Rb2O (rubidium oxide) (R-3m, no. 166)
functional: SevenNet-0 (machine-learned potential)
ΔH_f: -1.0 eV atom⁻¹
experiment: Rb2O (Fm-3m): formation enthalpy -1.2 eV/atom (298 K)

BaMoS3 (Pm-3m, no. 221)
functional: PBEsol
ΔH_f: -1.2 eV atom⁻¹